Simulation summary

Within r2SCAN, RbLi3O2 (space group C2/m) is found to have a computed band gap of 3.9 eV. Within r2SCAN, Mg5In (space group R3) is found to have a computed band gap of 0.0 eV. Cs2 Cu3 Se3 (space group P4/nmm) was studied in r2SCAN, where its computed band gap equals 0.0 eV. SrCo3O6 (space group C2221) was studied in r2SCAN+U, where its computed band gap equals 1.7 eV.